amorphous GeSe, reaction Ge-Ge + H2S → Ge-SH + H-Ge of one molecule with one Ge-Ge bond, at one 2.59 Å bond picked for a low transition state, with the attacked Ge bonded to 3 Se and 1 Ge, and the leaving Ge to 2 Se and 2 Ge at angles of 95°, 100° and 168° to the bond, in the product by r2SCAN+rVV10 (remark: a learned potential made the glass; other bonds change too) -> Bader charge of the attacked Ge 0.76 e, Bader charge of the leaving Ge 0.82 e, Bader charge of the molecule's S -0.44 e, Bader charge of the transferred H -0.27 e
amorphous-phase GeO₂, reaction Ge-O + CH3OH → Ge-OCH3 + H-O of one molecule with one Ge-O bond, at one 1.77 Å bond picked for a low product, with the attacked Ge bonded to 4 O, and the leaving O to 2 Ge at an angle of 111° to the bond, before the molecule comes by r2SCAN+rVV10 (remark: a learned potential made the glass) -> Bader charge of the attacked Ge 2.52 e, Bader charge of the leaving O -1.20 e